LiNbO3(11−20)/Cr(110) interface / r²SCAN+rVV10 with HSE06 band edges / φ_Bn 0.817 eV
LaAlO3(11−20)/RuAl(110) interface / r²SCAN+rVV10 with HSE06 band edges / φ_Bn 1.51 eV
orthorhombic ScSi(010)/cubic CaO(100) interface / r²SCAN+rVV10 with HSE06 band edges (remark: this method failed a lab check: a barrier's change between two metals on one substrate) / φ_Bn 0.720 eV / φ_Bp 4.59 eV
monoclinic Nb2Se(100)/cubic CuI(110) interface / r²SCAN+rVV10 with HSE06 band edges (remark: this method failed a lab check: a barrier's change between two metals on one substrate) / φ_Bn 1.78 eV / φ_Bp 0.780 eV
Pu2C3-type Y2C3(100)/cubic CaS(100) interface / r²SCAN+rVV10 with HSE06 band edges (remark: this method failed a lab check: a barrier's change between two metals on one substrate) / φ_Bn 1.36 eV / φ_Bp 2.03 eV
tetragonal TaO2(110)/hexagonal CdS(11-20) interface, coincidence cell 2 / r²SCAN+rVV10 with HSE06 band edges (remark: this method failed a lab check: a barrier's change between two metals on one substrate) / φ_Bn 0.384 eV / φ_Bp 1.81 eV
rutile RuO2(110)/rock-salt MgO(100) interface / r²SCAN+rVV10 with HSE06 band edges (remark: this method failed a lab check: a barrier's change between two metals on one substrate) / φ_Bn 4.60 eV / φ_Bp 2.09 eV
TiSi2(111) (Fddd)/trirutile ZnSb2O6(100) interface / r²SCAN+rVV10 with HSE06 band edges (remark: this method failed a lab check: a barrier's change between two metals on one substrate) / φ_Bn -0.523 eV / φ_Bp 3.34 eV
α-Ta(110)/cubic Ge(110) interface / r²SCAN+rVV10 with HSE06 band edges (remark: this method failed a lab check: a barrier's change between two metals on one substrate) / φ_Bn 0.558 eV / φ_Bp 0.113 eV [experiment: Ta on Ge: Schottky barrier for electrons = 0.552 eV (n-type, sputtered, no nitrogen)]
cubic ScPt3(100)/cubic SrO(100) interface / r²SCAN+rVV10 with HSE06 band edges (remark: this method failed a lab check: a barrier's change between two metals on one substrate) / φ_Bn 2.73 eV / φ_Bp 2.04 eV
CdSe(10-10) with a Gd overlayer / r²SCAN with HSE06 band edges (remark: this method failed a lab check: a barrier's change between two contacts on one III–V crystal; this method failed a lab check: a barrier's change between two nitrides or other such compounds on Si or Ge; 4f levels left out) / φ_Bn -0.454 eV / φ_Bp 1.87 eV
Os on InAs(110) / r²SCAN with HSE06 band edges (remark: this method failed a lab check: a barrier's change between two contacts on one III–V crystal; this method failed a lab check: a barrier's change between two nitrides or other such compounds on Si or Ge) / φ_Bn -0.834 eV / φ_Bp 1.08 eV
InAs(100) with a W overlayer / r²SCAN with HSE06 band edges (remark: this method failed a lab check: a barrier's change between two contacts on one III–V crystal; this method failed a lab check: a barrier's change between two nitrides or other such compounds on Si or Ge) / φ_Bn -0.415 eV / φ_Bp 0.665 eV
cubic Fe(100)/trirutile MgSb2O6(001) interface / r²SCAN+rVV10 with HSE06 band edges (remark: this method failed a lab check: a barrier's change between two metals on one substrate) / φ_Bn 0.488 eV / φ_Bp 2.78 eV
Fm-3m TiN(100) on F-43m AlSb(100), fit 2 / r²SCAN+rVV10 with HSE06 band edges (remark: this method failed a lab check: a barrier's change between two metals on one substrate) / φ_Bn 1.30 eV / φ_Bp 0.254 eV
hexagonal Ti2GaC(0001)/hexagonal AlN(0001)A interface / r²SCAN+rVV10 with HSE06 band edges (remark: this method failed a lab check: a barrier's change between two metals on one substrate) / φ_Bn 2.91 eV / φ_Bp 2.74 eV
CaF2(110)/Zr(0001) interface / r²SCAN+rVV10 with HSE06 band edges / φ_Bn 2.85 eV
Fm-3m ZrN(100) on Fm-3m BaS(100), fit 2 / r²SCAN+rVV10 with HSE06 band edges (remark: this method failed a lab check: a barrier's change between two metals on one substrate) / φ_Bn 0.107 eV / φ_Bp 2.96 eV
amorphous La0.7Al0.3O1.5 on 4H-SiC / r²SCAN with hybrid band edges (remark: a learned potential made the glass; this method failed a lab check: barrier for electrons) / electron tunneling barrier 0.411 eV
Hf(0001) on Hf-ended SrHfO3(101) (orthorhombic perovskite structure) / r²SCAN+rVV10 with HSE06 band edges / φ_Bn 1.76 eV
ML ZrNCl on a RuO2(110) electrode / r²SCAN+rVV10 with HSE06 band edges (remark: this method failed a lab check: a barrier's change between two contacts, against spectra) / φ_Bn 0.873 eV / φ_Bp 2.01 eV
bcc Mo(110)/zircon-type HfSiO4(110) interface / r²SCAN+rVV10 with HSE06 band edges (remark: this method failed a lab check: a barrier's change between two metals on one substrate) / φ_Bn 2.41 eV / φ_Bp 4.88 eV
orthorhombic Pd3Te2(010)/cubic SrTiO3(100) interface / r²SCAN+rVV10 with HSE06 band edges (remark: this method failed a lab check: a barrier's change between two metals on one substrate) / φ_Bn 1.19 eV / φ_Bp 2.14 eV
fcc Au(110)/hexagonal SrIn2P2(10-10) interface / r²SCAN+rVV10 with HSE06 band edges (remark: this method failed a lab check: a barrier's change between two metals on one substrate) / φ_Bn 1.31 eV / φ_Bp -0.306 eV